DFT results

Compound, Space group, Functional, Remark, Result
Ba2PtGa3, Pmm2, DFT-r2SCAN, -, C11 89.7 GPa; C12 22.3 GPa; C13 42.5 GPa; C22 69.4 GPa; C23 32.7 GPa; C33 88.7 GPa
Cs2Ag2HgCl6, R-3m, r2SCAN+rVV10, -, 5p-projected electron count per Cs site in the occupied bands 6.0; VBM-referenced center of mass of the occupied Cs 5p partial DOS -7.12 eV; 4d-projected electron count per Ag site in the occupied bands 9.8; VBM-referenced center of mass of the occupied Ag 4d partial DOS -2.34 eV; 5d-projected electron count per Hg site in the occupied bands 10; VBM-referenced center of mass of the occupied Hg 5d partial DOS -5.64 eV
Pd3Al, I4/mcm, DFT-r2SCAN, -, volume per atom 14.6 Å3/atom
zinc-blende GeSi, F-43m, DFT-r2SCAN, -, volume per atom 21.3 Å3/atom
Cm2GeCl2, P-3m1, r2SCAN+rVV10, -, absolute local spin moment on curium including SOC 6.60 μ_B
K2BaSbF, P4/mmm, r2SCAN + SOC, -, SOC-induced valence-band spin splitting 0.00 meV; coefficient α of the SOC-induced valence-band spin splitting 0.00 eV Å; conduction-band spin splitting 0.00 meV; conduction-band spin-splitting constant α 0.00 eV Å
Cs3TlGe2O7, C2/c, DFT-r2SCAN, -, 5p-projected electron count per Cs site in the occupied bands 5.9; VBM-referenced center of mass of the occupied Cs 5p partial DOS -6.62 eV; 6s-projected electron count per Tl site in the occupied bands 0.8; VBM-referenced center of mass of the occupied Tl 6s partial DOS -5.46 eV; 6p-projected electron count per Tl site in the occupied bands 0.8; VBM-referenced center of mass of the occupied Tl 6p partial DOS -3.10 eV
MnTi3S6, P-31c, DFT-r2SCAN, -, volume per atom 18.3 Å3/atom
PtAu5, Cmmm, DFT-r2SCAN, -, C44 45.0 GPa; C55 29.6 GPa; C66 33.6 GPa
La2ZnIrO6, R-3, DFT-r2SCAN, -, modulus of rigidity 56.0 GPa; elastic modulus (E) 151 GPa; lateral contraction ratio ν 0.35; volumetric mass density 8.40 g/cm^3; K 169 GPa; A_U 0.28
SrLaCuOsO6, P1, r2SCAN shifted to the HSE06 gap, -, refractive index at 589 nm nearly normal to the ab plane 2.34; real part of the refractive index at 589 nm with the electric field 39° off the b axis 2.86; principal refractive index at 589 nm (39° from a) 2.96
Sc3Ir2Sn, P4/mmm, DFT-r2SCAN, -, theoretical E_g^SOC 0.00 eV
Hf2TiNi2, Immm, DFT-r2SCAN, -, R(450 nm) 53 %; R(550 nm) 58 %; R(633 nm) 62 %; R(650 nm) 61 %
B2 DyAl, -, DFT-r2SCAN, -, R(450 nm) 58 %; R(550 nm) 65 %; R(633 nm) 62 %; R(650 nm) 62 %
Sr3Ni2Zn4, C2/m, DFT-r2SCAN, -, mean Sr Bader volume 20.9 Å3; mean Ni Bader volume 22.9 Å3; mean Zn Bader volume 24.4 Å3
KCo5S8, C2/m, DFT-r2SCAN, -, electron effective mass at 24° from [101] 1.3 m₀; electron effective mass m_e* along the b direction 2.1 m₀; electron effective mass at 17° from [10−1] 28 m₀
RbLiCd2Cl6, C2/c, r2SCAN+rVV10, -, volume per atom 29.3 Å3/atom
TlCuScBr6, C2, DFT-HSE06, -, maximum magnitude of the atomic-sphere moment μ(Cu) 0.59 μ_B
MoAl12, Im-3, DFT-r2SCAN, "metallic, and in good metals electrons carry most of the heat", electronic contribution to the thermal conductivity at 300 K (Wiedemann–Franz law) 33 W/(m K); Pugh's ratio B/G 1.49; longitudinal wave velocity 7.47 km/s; shear sound velocity 4.45 km/s; average speed of sound 4.92 km/s; θ_D 576 K; minimum lattice thermal conductivity 1.4 W/(m K)
Ti5SnN, Immm, DFT-r2SCAN, -, theoretical energy gap 0.00 eV
B-type Pm2O3, -, DFT-r2SCAN, -, mean Pm Bader volume 16.2 Å3; mean O Bader volume 14.8 Å3
CrB-type ZrPd, -, DFT-r2SCAN, -, plasma frequency ω_p 3.50 eV; rms band velocity at the Fermi level 4.29 ×10⁵ m/s; λ × ρ_0 18.2 ×10⁻¹⁶ Ω m²; minimum plasma energy ħω_p 3.25 eV; maximum Drude plasma frequency 3.75 eV; best-axis ρλ 15.4 ×10⁻¹⁶ Ω m²
Ti2Ni4Zn3, C2/m, DFT-r2SCAN, -, maximum ρλ over the transport axes 39.6 ×10⁻¹⁶ Ω m²
K3Bi2NpTe6, C2/m, r2SCAN+rVV10, -, ΔH_f -0.96 eV atom⁻¹
HgSnSe, Cmcm, r2SCAN+rVV10, -, maximum ρλ over the transport axes 304 ×10⁻¹⁶ Ω m²
La3Ag3Sb4, I-43d, r2SCAN+rVV10, -, electron effective mass m* 0.33 m₀
PuPt2Si2, P4/nmm, DFT-r2SCAN, -, net spin moment 0.00 Bohr magnetons per atom
BaN, C2/m, r2SCAN+rVV10, -, "b-axis hole mass m_h,b 2.7 m₀; m*_h,a 3.0 m₀; m*_h,∥c 7.4 m₀"
Pr4O3Br4, Pmm2, DFT-r2SCAN, -, volume per atom 23.3 Å3/atom
LaPt2InSi, P4/nmm, DFT-r2SCAN, -, average Bader charge of La 1.69 e; average Bader charge of Pt -1.46 e; average Bader charge of In 0.30 e; average Bader charge of Si 0.93 e
C17H10N2O4, P-1, r2SCAN+rVV10, -, electron effective mass along the a axis 5.5 m₀
Li2NbBr6, R-3, r2SCAN+rVV10, -, net spin moment 0.11 Bohr magnetons per atom